Computed values

According to vdW-DF-cx, a Cd$_{Zn}$ center (site 1 of 3) in Ca$_{2}$Au$_{3}$Zn$_{4}$Al [C222, orthorhombic] (site fraction 1/12) has an average DOS within approximately ±0.4 eV of the Fermi level of 0.413 states/eV per atom.
At the r2SCAN+SOC level, Sc$_{10}$Sb$_{3}$Te$_{3}$ [P-62m, hexagonal] shows an average DOS within approximately ±0.4 eV of the Fermi level of 0.758 states/eV per atom.
According to r2SCAN+D3(BJ)-ATM, ZrB$_{2}$ [P-3m1, trigonal] has an average DOS within approximately ±0.4 eV of the Fermi level of 0.091 states/eV per atom.
At the r2SCAN+rVV10 level, a Pt$_{Pd}$ center in Y$_{2}$RhPd [P4/mmm, tetragonal] (site fraction 1/8) shows an average DOS within approximately ±0.4 eV of the Fermi level of 0.522 states/eV per atom.
At the PBEsol+SOC level, PuRh$_{3}$ [Pm-3m, cubic] shows an average DOS within approximately ±0.4 eV of the Fermi level of 2.268 states/eV per atom.
According to LDA, Sn substituting for Ge in V7Ge [Pm-3] (1 in 4) has an average DOS within approximately ±0.4 eV of the Fermi level of 1.085 states/eV per atom.
According to r2SCAN, BaPt$_{2}$In [P6$_{3}$/mmc, hexagonal] (remark: doubtful) has an average DOS within approximately ±0.4 eV of the Fermi level of 0.364 states/eV per atom.
According to optB88-vdW, CaPt$_{3}$Al$_{2}$ [P6/mmm, hexagonal] has an average DOS within approximately ±0.4 eV of the Fermi level of 0.299 states/eV per atom.